Formula	System	Functional	Remark	Isotropic ²⁷Al HFCC [MHz]	Axial part b of the aluminum-27 hyperfine interaction (A∥ = A_iso + 2b) [MHz]
corundum (Al2O3)	Ru interstitial, charge +3, spin 1/2, about C1 symmetry, nucleus: Al with 6 O at 1.85 to 1.92 Å and 1 Ru at 2.26 Å, part of the defect, 2.26 Å from the atom with the most spin	PBEsol on HSE06 geometries	the isotropic part lacks core polarization	-7.42	0.85
wurtzite AlN	B dopant on an Al site next to a Sc dopant on an Al site, charge -1, spin 1/2, about C1 symmetry, nucleus: Al with 4 N at 1.90 to 1.94 Å, 2.84 Å from the atom with the most spin	DD-PBE0 on HSE06 geometries	the isotropic part lacks core polarization	24.1	7.91